At the PBE level, a sheet of SnSe2 (+2.4% uniaxial strain in its plane, at right angles to a shortest lattice vector, other dimensions held) shows a strain energy per atom of 4.324 meV per atom and an in-plane uniaxial stress (+ tensile, − compressive) of 1.310 N/m.
According to PBEsol, tetragonal ordered PbHf₀.₅Ti₀.₅O₃ (I4/m) (+1.6% biaxial strain in (001), no Poisson relaxation) (remark: doubtful) has a strain energy per atom of 7.295 meV per atom.
According to SevenNet-0 (machine-learned potential), orthorhombic Hf₂O₆PbSn (Amm2) (+1% (010) biaxial strain) has a strain energy per atom of 1.999 meV per atom and a mean biaxial stress (tension positive) of 2.168 GPa.
According to rigid-ion Morse (force field), perovskite gadolinium scandate (-1.5% (001) biaxial strain) has a strain energy per atom of 5.427 meV per atom and a mean biaxial stress (tension positive) of -4.680 GPa.
At the PET-OMat-S (machine-learned potential) level, rhombohedral IGZO (InGaZnO₄) (R3m) (ε_[11̄00] = -1.5%, uniaxial) shows a strain energy per atom of 1.312 meV per atom and a uniaxial stress (tension positive) of -2.260 GPa.
According to MACE-MPA-0 (machine-learned potential), orthorhombic NiSiTi (ε_[010] = -3%, uniaxial) has a strain energy per atom of 5.510 meV per atom and a uniaxial stress (tension positive) of -4.226 GPa.
At the GFN1-xTB (tight binding) level, Ga5AlN6 (P31m) (-2% uniaxial strain along [11-20]) shows a strain energy per atom of 2.349 meV per atom and a uniaxial stress (tension positive) of -2.925 GPa.
At the MACE-MPA-0 (machine-learned potential) level, rhombohedral ordered In₀.₅Ga₀.₅P₀.₅As₀.₅ (R3m) (+2.4% (0001) biaxial strain) shows a strain energy per atom of 10.67 meV per atom and a mean biaxial stress (tension positive) of 2.722 GPa.
At the SevenNet-0+D3(BJ) (machine-learned potential) level, monoclinic ordered Hf₀.₅Zr₀.₅Cl₄ (P2) (sheared by +0.75% between the [100] and [010] axes) shows a strain energy per atom of 0.046 meV per atom and a stress in shear of 0.074 GPa.
According to PET-OMat-S (machine-learned potential), MgZnO2 (R-3m) (-0.8% uniaxial strain along [1-100]) has a strain energy per atom of 0.442 meV per atom and a uniaxial stress (tension positive) of -1.782 GPa.
According to PBE, orthorhombic ordered Ba₀.₅Sr₀.₅Al₄ (Cmmm) (ε_[100] = +0.8%, uniaxial) has a strain energy per atom of 0.409 meV per atom and a uniaxial stress (tension positive) of 0.718 GPa.
At the PBEsol level, rhombohedral BiIn₂Sb (R3m) (+1.6% (0001) biaxial strain) shows a strain energy per atom of 4.092 meV per atom and a mean biaxial stress (tension positive) of 1.122 GPa.
At the PBE level, rhombohedral ordered ZnS₀.₅Se₀.₅ (R3m) (+2.25% uniaxial deformation along [11̄00], cell otherwise fixed) shows a strain energy per atom of 3.145 meV per atom and a uniaxial stress (tension positive) of 2.381 GPa.
According to PET-OMat-S (machine-learned potential), trigonal CuNiSe₂ (P3m1) (+1% (0001) biaxial strain) has a strain energy per atom of 1.703 meV per atom and a mean biaxial stress (tension positive) of 1.435 GPa.
According to LDA, monoclinic CdHg₅Te₆ (C2) (+3% biaxial strain in (001), no Poisson relaxation) has a strain energy per atom of 13.66 meV per atom and a mean biaxial stress (tension positive) of 2.347 GPa.
At the PBE level, C2SiN4 (Cc) (+0.75% shear strain between [010] and [001]) shows a strain energy per atom of 0.176 meV per atom and a stress in shear of 0.993 GPa.